Calculated properties

| crystal | system | functional | remark | result |
|---|---|---|---|---|
| amorphous Si28B6P4O75 (BPSG, 3 B : 2 P : 14 Si) | reaction B-O + HBr → B-Br + H-O of one molecule with one B-O bond, at one 1.38 Å bond picked for a low transition state, with the attacked B bonded to 3 O, and the leaving O to 1 B and 1 Si at an angle of 127° to the bond | r²SCAN+rVV10 | the glass is a bond-switching model | zero-point energy correction to the pre-reaction complex energy (relative to the free gas and the empty glass) 0.05 eV; ΔZPE‡ relative to the separated gas molecule and glass host 0.04 eV; reaction-energy zero-point correction ΔZPE (free gas and pristine glass as reference) 0.12 eV |
| amorphous Si:H at 10 at.% H concentration (cell composition H12Si108) | reaction Si-H + CH3OH → Si-OCH3 + H2 of one molecule with one Si-H bond, at one 1.49 Å bond picked for a low product, with the attacked Si bonded to 1 H and 3 Si, and the leaving H to 1 Si | r²SCAN+rVV10 | a learned potential made the glass; some cells of the glass have a lower form | zero-point energy correction to the pre-reaction complex energy (relative to the free gas and the empty glass) 0.05 eV; ΔZPE‡ relative to the separated gas molecule and glass host -0.07 eV; zero-point contribution to the reaction energy (referenced to the isolated molecule and the empty glass, by-product in the gas phase) -0.18 eV |